First-principles data

compound	space group	system	functional	elastic Debye temperature [K]
Al2 As1 P1	No. 156	3/3 SL	SevenNet-0 (machine-learned potential)	407.2
CuAu-ordered Ga2AsP	No. 115	1/1 SL	GGA-PBE	371.0
La2 Pb1 Sn5	No. 47	-	PET-OMat-S (machine-learned potential)	201.6
As4 Cd1 Ge2 Mg1	No. 82	1/1 SL	MACE-MPA-0 (machine-learned potential)	232.1